Computed values

With r2SCAN+rVV10, we obtain for GeH₄ on clean C54-TiSi₂(001) (intact molecule, surface coverage 0.64 nm^-2) (remark: partly dissociated, with a bond stretched by over 18%; the thin slab distorts; the surface is metastable, as it has a lower form; at best metastable, as a reacted form is lower in r2SCAN+rVV10) a length of the shortest adsorbate-to-surface Ge-Ti bond of 2.99 Å, a length of the shortest adsorbate-to-surface Ge-Si bond of 2.68 Å, a length of the shortest adsorbate-to-surface H-Ti bond of 1.88 Å and a largest change in Ge-H bond length on adsorption of 0.277 Å.